* Co₃Ga₄ (R-3m, no. 166): PET-OMat-S (machine-learned potential) frequency of the lowest Γ-point optical mode (negative values denote imaginary frequencies) 105.8 1/cm
* Ca₂Mg₃Zn (P6₃/mmc, no. 194): DFT (PBEsol) frequency of the lowest Γ-point optical mode (negative values denote imaginary frequencies) 64.62 1/cm
* Ta₅Mo (C2/m, no. 12): PET-OMat-S (machine-learned potential) frequency of the lowest Γ-point optical mode (negative values denote imaginary frequencies) 98.61 1/cm
* Ti₃GeC (Cmcm, no. 63): DFT (PBEsol) frequency of the lowest Γ-point optical mode (negative values denote imaginary frequencies) 143.8 1/cm
* FrRbCu₂Te₂ (Cm, no. 8): PET-MAD-S 1.6 (machine-learned potential) frequency of the lowest Γ-point optical mode (negative values denote imaginary frequencies) 33.90 1/cm
* HfNb2TiO8 (Imm2): DFT (PBEsol) frequency of the lowest Γ-point optical mode (negative values denote imaginary frequencies) -55.77 1/cm
* AgBrCl (Cm, no. 8): rVV10 frequency of the lowest Γ-point optical mode (negative values denote imaginary frequencies) 69.96 1/cm
* MnPt₅Ni₆ (Cmmm, no. 65): DFT (PBEsol) frequency of the lowest Γ-point optical mode (negative values denote imaginary frequencies) 87.28 1/cm
* FrCdP (P4/nmm, no. 129): PET-MAD-S 1.6+D3(BJ) (machine-learned potential) frequency of the lowest Γ-point optical mode (negative values denote imaginary frequencies) 44.12 1/cm
* BaSc₂S₃ (P-3m1, no. 164): optB88-vdW frequency of the lowest Γ-point optical mode (negative values denote imaginary frequencies) 93.60 1/cm
* YZn₂Ge₂ (Cmcm, no. 63): DFT (PBEsol) frequency of the lowest Γ-point optical mode (negative values denote imaginary frequencies) 71.59 1/cm
* YPt₂Al (P6₃/mmc, no. 194): DFT (PBEsol) frequency of the lowest Γ-point optical mode (negative values denote imaginary frequencies) 66.93 1/cm